Calculated properties

Q: What does DFT-r2SCAN give for Gd3(BO3)2F3 (C2/c, No. 15)?
A: The constant-volume specific heat capacity at 298 K is 0.387 kJ/(kg K).